Relaxed structures from a DFT study of interstitial Li at the As core of the Lomer edge dislocation in GaAs (F-43m)

They can include metastable forms and reference structures, such as a clean host or a free molecule. Learned potentials proposed many of the starting structures, and made any amorphous part.

The defect in the dipole's cell (As280Ga280Li, charge -1), relaxed in r2SCAN:
561
Lattice="19.9079 -20.1493 -2.0116 19.9108 20.1493 1.9971 0 0 16.0337" pbc="T T T"
Ga 19.963 -17.998 -0.008
As 22.053 -16.561 -0.009
As 18.093 -16.495 -0.008
Ga 24.438 -12.281 -0.009
Ga 20.447 -12.244 -0.008
Ga 16.547 -12.14 -0.007
Ga 12.63 -11.98 -0.006
As 26.512 -10.885 -0.009
As 18.534 -10.753 -0.007
As 22.458 -10.809 -0.009
As 10.614 -10.675 -0.005
As 14.637 -10.68 -0.006
Ga 8.632 -6.676 -0.004
Ga 12.597 -6.676 -0.006
Ga 16.497 -6.565 -0.007
Ga 20.369 -6.475 -0.009
Ga 24.392 -6.462 -0.009
Ga 28.53 -6.382 -0.039
Ga 32.518 -6.381 -0.041
As 10.614 -5.364 -0.005
As 6.727 -5.225 -0.004
As 14.502 -5.226 -0.006
As 18.352 -5.038 -0.007
As 22.316 -5.028 -0.007
As 26.37 -4.983 -0.006
As 34.678 -4.984 -0.009
As 30.523 -4.897 0.031
Ga 9.398 -1.239 -0.005
Ga 11.831 -1.24 -0.005
Ga 5.56 -0.821 -0.003
Ga 15.668 -0.821 -0.007
Ga 1.556 -0.739 -0.003
Ga 19.674 -0.739 -0.009
Ga 23.694 -0.697 -0.013
Ga 37.354 -0.697 -0.018
Ga 27.692 -0.605 -0.006
Ga 33.358 -0.603 -0.008
As 19.575 -19.396 1.998
Ga 18.302 -15.085 1.999
Ga 22.265 -15.138 1.996
As 20.337 -13.666 1.997
As 24.35 -13.736 1.995
As 16.478 -13.517 1.998
Ga 18.533 -9.359 1.997
Ga 22.463 -9.361 1.995
Ga 26.518 -9.385 1.994
Ga 30.524 -9.39 1.992
Ga 10.614 -9.332 1.999
Ga 14.627 -9.333 1.998
As 8.605 -8.018 2
As 12.623 -8.018 1.998
As 16.578 -7.934 1.998
As 20.472 -7.899 1.996
As 24.47 -7.927 1.994
As 28.514 -7.871 1.993
Ga 10.614 -4.031 1.999
Ga 6.848 -3.864 2
Ga 14.382 -3.865 1.999
Ga 18.144 -3.625 1.996
Ga 22.094 -3.596 1.995
Ga 26.146 -3.518 1.993
Ga 34.902 -3.518 1.991
Li 30.543 -3.376 1.992
As 8.793 -2.513 1.999
As 12.436 -2.514 2
As 5.13 -2.212 2.002
As 16.099 -2.212 1.997
As 20.022 -2.143 1.996
As 24.002 -2.111 1.995
As 37.047 -2.11 1.99
As 28.083 -1.974 1.994
As 32.965 -1.973 1.991
Ga 30.52 -0.523 1.994
Ga 8.188 1.911 2.001
Ga 13.042 1.912 1.998
Ga 4.063 2.101 2.003
Ga 17.168 2.101 1.997
Ga 21.176 2.151 1.996
Ga 25.099 2.228 1.995
Ga 35.951 2.229 1.99
Ga 28.793 2.681 1.993
Ga 32.257 2.682 1.992
As 10.615 3.108 2
As 6.246 3.469 2.002
As 14.984 3.469 1.999
As 19.085 3.588 1.997
As 23.046 3.653 1.996
As 26.766 3.933 1.994
As 34.285 3.933 1.991
As 30.525 4.279 1.992
Ga 8.603 7.722 1.999
Ga 12.628 7.722 1.998
Ga 16.702 7.868 1.998
Ga 20.693 7.905 1.996
Ga 24.592 8.009 1.994
Ga 28.509 8.169 1.993
As 10.616 9.243 2.001
As 14.627 9.265 2
As 18.681 9.34 1.998
As 22.606 9.397 1.995
As 26.501 9.469 1.994
Ga 24.643 13.585 1.994
Ga 16.748 13.687 1.999
Ga 20.77 13.674 1.996
As 18.823 15.122 1.998
As 22.787 15.112 1.996
Ga 19.961 -17.999 4.004
As 22.052 -16.562 4
As 18.091 -16.497 4.006
Ga 24.438 -12.281 3.998
Ga 20.447 -12.243 4.001
Ga 16.547 -12.14 4.003
Ga 12.63 -11.978 4.004
As 26.512 -10.884 3.997
As 18.534 -10.753 4.001
As 22.458 -10.809 3.999
As 10.614 -10.674 4.004
As 14.638 -10.678 4.002
Ga 8.631 -6.675 4.004
Ga 12.597 -6.675 4.002
Ga 16.497 -6.564 4.002
Ga 20.369 -6.474 4
Ga 24.392 -6.462 3.997
Ga 28.53 -6.383 4.025
Ga 32.517 -6.381 4.023
As 10.614 -5.364 4.003
As 6.727 -5.225 4.004
As 14.502 -5.225 4.003
As 18.352 -5.037 4
As 22.316 -5.027 3.998
As 26.37 -4.983 3.993
As 34.677 -4.983 3.991
As 30.522 -4.897 3.954
Ga 9.398 -1.239 4.004
Ga 11.831 -1.24 4.004
Ga 5.56 -0.821 4.007
Ga 15.668 -0.821 4.002
Ga 1.556 -0.739 4.008
Ga 19.674 -0.739 4.002
Ga 23.694 -0.697 4.003
Ga 37.355 -0.697 3.997
Ga 27.692 -0.604 3.993
Ga 33.358 -0.603 3.991
As 7.754 0.53 4.006
As 13.474 0.531 4.003
As 3.688 0.698 4.008
As 17.541 0.699 4.001
As 21.563 0.753 4.002
As 25.562 0.856 4.012
As 35.489 0.857 4.007
As 29.264 1.346 4.024
As 31.787 1.348 4.023
Ga 10.615 4.637 4.004
Ga 6.407 4.913 4.006
Ga 14.824 4.912 4.003
Ga 18.875 5.011 4.002
Ga 22.838 5.064 4.003
Ga 26.676 5.307 3.999
Ga 34.374 5.307 3.997
Ga 30.525 5.576 4
As 8.582 6.215 4.005
As 12.648 6.215 4.003
As 16.789 6.413 4.002
As 20.802 6.483 4.002
As 24.661 6.632 3.999
As 28.515 6.836 3.999
As 32.535 6.836 3.997
Ga 14.622 10.765 4.003
Ga 18.677 10.788 4.002
Ga 22.606 10.791 3.999
Ga 26.512 10.816 3.998
As 16.67 12.221 4.002
As 24.561 12.216 3.998
As 12.625 12.279 4.003
As 20.667 12.25 4
Ga 22.995 16.524 4
Ga 19.046 16.554 4.001
As 21.118 18.006 4
Ga 30.525 -3.473 5.948
As 19.557 -19.402 6.005
Ga 18.301 -15.086 6.01
Ga 22.263 -15.139 6.005
As 20.336 -13.666 6.006
As 24.349 -13.737 6.002
As 16.481 -13.514 6.009
Ga 18.532 -9.358 6.005
Ga 22.46 -9.362 6.003
Ga 26.501 -9.405 6.01
Ga 10.614 -9.33 6.007
Ga 14.627 -9.331 6.006
As 8.604 -8.017 6.009
As 12.623 -8.016 6.007
As 16.578 -7.933 6.006
As 20.471 -7.899 6.004
As 24.467 -7.929 6.001
As 28.499 -7.901 6.01
Ga 10.614 -4.031 6.008
Ga 6.844 -3.864 6.009
Ga 14.385 -3.864 6.007
Ga 18.156 -3.624 6.004
Ga 22.125 -3.595 6.001
Ga 26.22 -3.522 5.988
Ga 34.828 -3.522 5.986
As 8.791 -2.514 6.008
As 12.438 -2.515 6.008
As 5.122 -2.214 6.01
As 16.106 -2.213 6.005
As 20.042 -2.146 6.004
As 24.05 -2.116 6.002
As 36.998 -2.116 5.996
As 28.21 -2.024 5.977
As 32.838 -2.025 5.974
Ga 8.187 1.911 6.01
Ga 13.043 1.911 6.007
Ga 4.061 2.101 6.013
Ga 17.169 2.101 6.006
Ga 21.178 2.15 6.008
Ga 25.102 2.224 6.022
Ga 35.949 2.225 6.016
Ga 28.782 2.693 6.03
Ga 32.268 2.693 6.031
As 10.615 3.108 6.008
As 6.245 3.469 6.01
As 14.985 3.468 6.007
As 19.087 3.588 6.006
As 23.048 3.651 6.01
As 26.757 3.941 6.009
As 34.293 3.941 6.006
As 30.525 4.28 6.007
Ga 8.603 7.722 6.01
Ga 12.628 7.722 6.009
Ga 16.702 7.868 6.006
Ga 20.693 7.906 6.006
Ga 24.592 8.009 6.004
Ga 28.509 8.171 6.003
As 10.616 9.243 6.007
As 14.627 9.265 6.006
As 18.681 9.34 6.006
As 22.606 9.397 6.003
As 26.501 9.471 6.003
Ga 24.643 13.586 6.002
Ga 16.748 13.687 6.005
Ga 20.77 13.675 6.005
As 18.823 15.122 6.003
As 22.786 15.112 6.003
Ga 19.953 -18.002 8.008
As 22.046 -16.565 8.007
As 18.077 -16.508 8.008
Ga 24.433 -12.287 8.01
Ga 20.447 -12.242 8.009
Ga 16.549 -12.135 8.01
Ga 12.631 -11.973 8.011
As 26.507 -10.895 8.011
As 18.535 -10.75 8.01
As 22.458 -10.809 8.007
As 10.614 -10.671 8.012
As 14.639 -10.675 8.011
Ga 8.631 -6.675 8.013
Ga 12.597 -6.674 8.011
Ga 16.498 -6.563 8.011
Ga 20.37 -6.474 8.008
Ga 24.384 -6.468 8.005
Ga 28.472 -6.39 8.003
Ga 32.577 -6.391 8.001
As 10.614 -5.363 8.012
As 6.726 -5.225 8.013
As 14.503 -5.225 8.011
As 18.355 -5.037 8.009
As 22.32 -5.026 8.007
As 26.359 -4.976 8.001
As 34.688 -4.976 7.998
As 30.524 -4.861 8.016
Ga 9.398 -1.239 8.012
Ga 11.832 -1.239 8.012
Ga 5.554 -0.822 8.014
Ga 15.674 -0.821 8.01
Ga 1.542 -0.742 8.015
Ga 19.687 -0.742 8.009
Ga 23.725 -0.699 8.006
Ga 37.324 -0.699 8.001
Ga 27.815 -0.641 7.989
Ga 33.235 -0.641 7.986
As 7.75 0.529 8.013
As 13.478 0.529 8.01
As 3.679 0.695 8.015
As 17.549 0.696 8.009
As 21.58 0.747 8.008
As 25.617 0.82 8.008
As 35.433 0.821 8.002
As 29.28 1.332 8.011
As 31.77 1.332 8.01
Ga 10.615 4.634 8.013
Ga 6.406 4.911 8.014
Ga 14.825 4.911 8.011
Ga 18.876 5.011 8.01
Ga 22.838 5.062 8.014
Ga 26.673 5.311 8.012
Ga 34.377 5.312 8.009
Ga 30.525 5.582 8.01
As 8.582 6.212 8.013
As 12.649 6.212 8.011
As 16.789 6.412 8.01
As 20.803 6.483 8.011
As 24.658 6.635 8.01
As 28.513 6.84 8.009
As 32.536 6.84 8.007
Ga 10.616 10.742 8.019
Ga 14.638 10.745 8.019
Ga 18.68 10.786 8.01
Ga 22.607 10.792 8.007
Ga 26.512 10.818 8.006
As 12.64 12.249 8.019
As 16.673 12.219 8.01
As 24.561 12.217 8.007
As 20.667 12.25 8.009
Ga 22.983 16.525 8.008
Ga 19.014 16.554 8.007
As 21.097 18.003 8.008
As 19.557 -19.402 10.012
Ga 18.3 -15.087 10.007
Ga 22.26 -15.142 10.011
As 20.335 -13.667 10.01
As 24.345 -13.743 10.01
As 16.48 -13.515 10.012
Ga 18.533 -9.357 10.014
Ga 22.46 -9.363 10.012
Ga 26.502 -9.399 10.01
Ga 10.614 -9.33 10.017
Ga 14.627 -9.331 10.015
As 8.604 -8.016 10.018
As 12.623 -8.016 10.016
As 16.579 -7.932 10.015
As 20.473 -7.898 10.013
As 24.467 -7.928 10.011
As 28.509 -7.883 10.01
Ga 10.614 -4.03 10.016
Ga 6.843 -3.863 10.017
Ga 14.386 -3.863 10.016
Ga 18.16 -3.624 10.013
Ga 22.133 -3.596 10.012
Ga 26.227 -3.528 10.01
Ga 34.822 -3.528 10.008
Ga 30.525 -3.374 10.009
As 8.79 -2.513 10.016
As 12.438 -2.515 10.017
As 5.12 -2.214 10.019
As 16.109 -2.213 10.014
As 20.048 -2.147 10.013
As 24.06 -2.117 10.012
As 36.988 -2.117 10.007
As 28.222 -2.024 10.01
As 32.827 -2.024 10.008
Ga 8.184 1.909 10.018
Ga 13.045 1.909 10.014
Ga 4.056 2.098 10.019
Ga 17.174 2.099 10.013
Ga 21.186 2.147 10.012
Ga 25.123 2.205 10.012
Ga 35.927 2.205 10.006
Ga 28.79 2.675 10.01
Ga 32.26 2.675 10.009
As 10.615 3.104 10.015
As 6.241 3.466 10.017
As 14.989 3.465 10.014
As 19.093 3.584 10.013
As 23.062 3.64 10.013
As 26.767 3.931 10.01
As 34.282 3.931 10.008
As 30.525 4.273 10.009
Ga 8.601 7.714 10.019
Ga 12.631 7.714 10.018
Ga 16.706 7.861 10.017
Ga 20.693 7.906 10.013
Ga 24.59 8.014 10.011
Ga 28.508 8.176 10.01
As 10.616 9.233 10.019
As 14.632 9.254 10.019
As 18.681 9.339 10.014
As 22.604 9.399 10.012
As 26.499 9.474 10.011
Ga 24.641 13.586 10.011
Ga 16.756 13.681 10.013
Ga 20.769 13.675 10.013
As 18.82 15.123 10.012
As 22.784 15.112 10.012
Ga 19.96 -18 12.014
As 22.051 -16.563 12.016
As 18.091 -16.498 12.011
Ga 24.432 -12.288 12.012
Ga 20.445 -12.245 12.015
Ga 16.546 -12.14 12.017
Ga 12.63 -11.978 12.018
As 26.507 -10.895 12.01
As 18.533 -10.753 12.018
As 22.457 -10.81 12.015
As 10.614 -10.674 12.02
As 14.637 -10.679 12.018
Ga 8.631 -6.675 12.022
Ga 12.597 -6.674 12.02
Ga 16.498 -6.563 12.019
Ga 20.371 -6.474 12.017
Ga 24.384 -6.468 12.017
Ga 28.472 -6.391 12.017
Ga 32.577 -6.391 12.016
As 10.614 -5.363 12.021
As 6.726 -5.224 12.022
As 14.503 -5.225 12.02
As 18.355 -5.037 12.018
As 22.32 -5.026 12.018
As 26.359 -4.976 12.02
As 34.688 -4.976 12.018
As 30.524 -4.861 12.002
Ga 9.398 -1.239 12.02
Ga 11.832 -1.239 12.021
Ga 5.554 -0.822 12.023
Ga 15.675 -0.821 12.018
Ga 1.542 -0.742 12.024
Ga 19.688 -0.742 12.017
Ga 23.725 -0.699 12.017
Ga 37.324 -0.699 12.012
Ga 27.815 -0.641 12.032
Ga 33.235 -0.642 12.03
As 7.75 0.529 12.022
As 13.478 0.529 12.019
As 3.679 0.696 12.024
As 17.55 0.696 12.017
As 21.58 0.747 12.016
As 25.617 0.82 12.016
As 35.433 0.821 12.01
As 29.28 1.332 12.008
As 31.77 1.332 12.007
Ga 10.615 4.63 12.02
Ga 6.404 4.907 12.021
Ga 14.827 4.907 12.018
Ga 18.879 5.007 12.016
Ga 22.839 5.061 12.011
Ga 26.674 5.311 12.009
Ga 34.376 5.311 12.007
Ga 30.525 5.582 12.008
As 8.581 6.207 12.021
As 12.649 6.206 12.02
As 16.793 6.406 12.018
As 20.804 6.482 12.015
As 24.658 6.634 12.012
As 28.513 6.839 12.011
As 32.536 6.839 12.01
Ga 10.616 10.742 12.021
Ga 14.638 10.75 12.019
Ga 18.68 10.785 12.019
Ga 22.606 10.792 12.017
Ga 26.512 10.818 12.016
As 16.673 12.221 12.019
As 24.561 12.217 12.016
As 12.631 12.266 12.02
As 20.666 12.251 12.018
Ga 22.979 16.525 12.017
Ga 19.007 16.554 12.018
As 21.092 18.002 12.017
As 19.574 -19.396 14.02
Ga 18.302 -15.085 14.018
Ga 22.264 -15.139 14.02
As 20.336 -13.666 14.02
As 24.349 -13.737 14.02
As 16.478 -13.517 14.023
Ga 18.532 -9.359 14.022
Ga 22.459 -9.363 14.02
Ga 26.501 -9.405 14.011
Ga 10.614 -9.332 14.025
Ga 14.626 -9.333 14.023
As 8.605 -8.018 14.025
As 12.623 -8.018 14.024
As 16.577 -7.934 14.023
As 20.471 -7.899 14.021
As 24.466 -7.93 14.02
As 28.499 -7.901 14.01
Ga 10.614 -4.03 14.025
Ga 6.844 -3.863 14.026
Ga 14.385 -3.864 14.024
Ga 18.157 -3.624 14.022
Ga 22.125 -3.595 14.023
Ga 26.22 -3.522 14.032
Ga 34.828 -3.522 14.031
As 8.791 -2.513 14.024
As 12.438 -2.514 14.025
As 5.122 -2.213 14.028
As 16.107 -2.213 14.023
As 20.042 -2.146 14.022
As 24.05 -2.116 14.022
As 36.998 -2.116 14.017
As 28.211 -2.025 14.043
As 32.837 -2.025 14.041
Ga 8.186 1.91 14.026
Ga 13.043 1.91 14.023
Ga 4.06 2.1 14.027
Ga 17.17 2.1 14.02
Ga 21.178 2.149 14.018
Ga 25.102 2.224 14.002
Ga 35.948 2.224 13.997
Ga 28.782 2.692 13.99
Ga 32.268 2.693 13.987
As 10.615 3.105 14.025
As 6.244 3.467 14.026
As 14.986 3.466 14.023
As 19.088 3.586 14.021
As 23.048 3.651 14.015
As 26.758 3.94 14.012
As 34.292 3.941 14.01
As 30.525 4.28 14.012
Ga 8.601 7.714 14.023
Ga 12.631 7.714 14.022
Ga 16.707 7.861 14.02
Ga 20.695 7.904 14.02
Ga 24.593 8.009 14.019
Ga 28.509 8.171 14.017
As 10.616 9.233 14.022
As 14.632 9.254 14.019
As 18.683 9.338 14.022
As 22.606 9.396 14.02
As 26.501 9.47 14.019
Ga 24.641 13.586 14.02
Ga 16.756 13.681 14.026
Ga 20.769 13.675 14.022
As 18.82 15.123 14.023
As 22.784 15.112 14.021
Ga 30.525 -3.474 14.07
As 7.754 0.53 16.031
As 13.475 0.53 16.028
As 3.687 0.698 16.032
As 17.541 0.698 16.025
As 21.564 0.753 16.024
As 25.562 0.856 16.012
As 35.489 0.857 16.006
As 29.264 1.346 15.996
As 31.787 1.348 15.994
Ga 10.615 4.634 16.028
Ga 6.406 4.911 16.03
Ga 14.825 4.911 16.027
Ga 18.875 5.01 16.025
Ga 22.838 5.063 16.022
Ga 26.676 5.306 16.022
Ga 34.374 5.307 16.019
Ga 30.525 5.576 16.019
As 8.582 6.212 16.03
As 12.649 6.212 16.029
As 16.789 6.412 16.028
As 20.803 6.483 16.025
As 24.661 6.632 16.023
As 28.515 6.836 16.021
As 32.535 6.836 16.02
Ga 10.616 10.742 16.023
Ga 14.639 10.744 16.02
Ga 18.68 10.785 16.026
Ga 22.608 10.79 16.024
Ga 26.513 10.815 16.023
As 12.641 12.248 16.02
As 16.673 12.218 16.028
As 20.668 12.25 16.025
As 24.562 12.216 16.023
Ga 22.983 16.525 16.026
Ga 19.014 16.554 16.029
As 21.097 18.003 16.026
